DFT results

compound  space group  theory  energy of mixing from PbSe and SnSe in the Fm-3m structure [meV/atom]
PbSnSe2  P4/mmm  GGA-PBEsol  7.466
Pb3SnSe4  Pm-3m  GGA-PBEsol  5.418
PbSn3Se4  Pm-3m  GGA-PBEsol  5.861